- nickel bismuth oxide NiBiO4 (I4_1md): DFT (PBEsol) magnetic moment 0.14 μB per atom
- CsCrAs2S7 (C2): HSE06 hybrid DFT (remark: not the ground state) magnetic moment 0.27 μB per atom